one He atom on free-standing graphene with a six-atom hole (one ring) whose 6 rim atoms each carry one H | rev-vdW-DF2 on r2SCAN+rVV10 geometries (remark: r2SCAN+rVV10 missed its lab check on the few such cases measured) | physisorption energy (negative if bound): -0.024 eV
the gas-phase dissociative electron attachment e⁻ + SiH2(OSiMe3) → SiH2 + OSiMe3⁻ | CCSD(T)//ωB97X-D3(BJ) (remark: not checked against measurements) | thermochemical threshold E_th(0 K): 1.49 eV
gaseous AlMe2(acac)⁺, doublet, cation of: (acetylacetonato)dimethylaluminium | ωB97X-D3(BJ) | highest Hirshfeld-integrated spin density on a single methyl ligand: 0.72 | Hirshfeld spin population on the acetylacetonato ligand: 0.04
the reaction SiBr2Cl2* → SiBrCl2* + Br* on Si-terminated tetragonal WSi2(112) | harmonic transition-state theory on RPBE//rev-vdW-DF2 | log10 of the backward rate constant in site⁻¹ s⁻¹ at 300 °C and unit coverages: -6.4 | common logarithm of the reaction probability per molecule striking the surface from the gas at 300 °C: -12.2
gas-phase dissociation SnH3(tBu)⁻ → SnH3 + tBu⁻ | ωB97M-V//ωB97X-D3(BJ) (remark: not checked against measurements; the ion is at best metastable) | 0 K dissociation energy: 2.19 eV
near-interfacial V_O in an amorphous HfO2/Al2O3 bilayer, both layers amorphous, 5.0 Å into the amorphous Al2O3 from interface 1, total charge 0, reaction: the O vacancy + H2 → 2 H on its cations | r2SCAN+rVV10 (remark: one path at one site in one model; may include a change elsewhere in the stack; not checked against measurements) | activation barrier in the forward direction: 0.53 eV | backward barrier: 3.63 eV | ΔE_rxn: -3.11 eV
reaction CO* → C* + O* on Al/Ni-terminated NiAl(110) precovered with 4.3 CO per nm², 0.94 nm² cell | harmonic transition-state theory on rev-vdW-DF2 (remark: this method missed its lab check on clean surfaces' barriers) | log10 of the rate constant of the forward reaction in s⁻¹ at 200 °C: -5.1 | log10 of the rate constant of the forward reaction in s⁻¹ at 300 °C: -2.2 | log10 of the rate constant of the forward reaction in s⁻¹ at 400 °C: -0.1 | log10 of the backward rate constant in site⁻¹ s⁻¹ at 300 °C and unit coverages: -4.5 | log₁₀ of the reaction probability per gas-surface collision at 300 °C, without blocking by the layer: -7.4
amorphous SiO2 with 4.1×10¹⁴ OH/cm², reaction O-[C6H15Si]* + MoCl5 → O-MoCl4* + [C6H15Si]Cl at a full inhibitor layer of (tert-butyl)(dimethylamino)dimethylsilane (bound by SiMe2(tBu)(NMe2) + H* → SiC6H15* + C2H7N; 2.1 per nm²), 1.45 nm² cell | r2SCAN+rVV10 (remark: one patch of a glass that a learned potential made; the slab has a lower form) | reacting Si-Cl distance at the transition state: 2.90 angstrom | reacting Mo-O distance at the transition state: 2.35 angstrom | reacting Si-O distance at the transition state: 2.18 angstrom | reacting Mo-Cl distance at the transition state: 2.32 angstrom